Computed values

When the neutral Ba self-interstitial in ordered Ba$_{0.5}$Sr$_{0.5}$Ga$_2$O$_4$ (space group P$\bar{3}$1m, #162) (42-atom cell, chemical potentials of the pure elements) is calculated with HSE06 (remark: doubtful: it includes the strain energy of another functional's geometry), the E$_f$ is 3.95 eV.
When the neutral In self-interstitial in InAl$_5$As$_6$ (space group R3, #146) (24-atom cell, chemical potentials of the pure elements) is calculated with HSE06 (remark: doubtful: it includes the strain energy of another functional's geometry), the E$_f$ is 3.96 eV.
When a neutral vacant Cu site (next to 4 Ag, 6 Cu and 2 Ti) in Ti$_3$AgCu$_4$ (space group Pmm2, #25) (32-atom cell, chemical potentials of the pure elements) is calculated with HSE06 (remark: doubtful: it includes the strain energy of another functional's geometry), the E$_f$ is 1.03 eV.
When a neutral vacant In site (site 2 of 2) in ordered Sc$_{0.375}$In$_{0.375}$Ga$_{0.25}$N (space group P2/m, #10) (32-atom cell, chemical potentials of the pure elements) is calculated with PBEsol (remark: doubtful), the E$_f$ is 3.63 eV.
When a neutral Fe-on-Al antisite in FeAlO4 (space group I41md) (36-atom cell, from the pure elements) is calculated with r2SCAN (remark: not the ground state), the E$_f$ is 4.18 eV.
We ran LDA on the neutral Si self-interstitial in HfCoSi (space group P4/nmm, #129) (24-atom cell, chemical potentials of the pure elements) (remark: doubtful: it includes the strain energy of another functional's geometry) and found that its E$_f$ is 2.31 eV.
We ran r2SCAN+rVV10 on a neutral vacant La site in LaNiGeN (space group P4/nmm, #129) (32-atom cell, chemical potentials of the pure elements) and found that its E$_f$ is 5.24 eV.
We ran r2SCAN on the neutral Al self-interstitial in In$_2$AlP$_3$ (space group C222, #21) (24-atom cell, chemical potentials of the pure elements) and found that its E$_f$ is 4.06 eV.